Computed values

We ran r²SCAN on tetragonal Sc2Cu2Sr3O5S2 (space group No. 139) and found that its highest polar longitudinal frequency is 805 cm-1.